We ran derived from AMSET without the carriers' screening of phonons (r2SCAN's bands fitted to HSE06's, with spin-orbit coupling), and from the phonons' Boltzmann equation (r2SCAN) on Sc4C3 in I-43d and found that its p-type zT_max at 600 K with κ_lat extrapolated from 300 K is 0.24.